According to DFT-r2SCAN, BaAu12Ga6 (R-3m) has a L* value of 88, a color coordinate a* of -1, a colour coordinate b* of 5 and a chroma C* of 5. According to DFT-r2SCAN, LaPdAuZn (R3m) has a worst-axis resistivity scaling figure of merit ρ_0 × λ of 21.8 ×10⁻¹⁶ Ω m². At the DFT-r2SCAN level, Ti3Pt4Sb4 (I-42m) shows a B/G of 2.65, a longitudinal sound velocity of 4.48 km/s, a sound velocity v_T (shear mode) of 2.24 km/s, an average sound speed v_avg of 2.52 km/s, a Debye temperature of 270 K and a minimum lattice thermal conductivity κ_min of 0.65 W/m·K. According to DFT-r2SCAN, MnIr5 (Amm2) has a magnetization M of 0.00 μ_B/atom.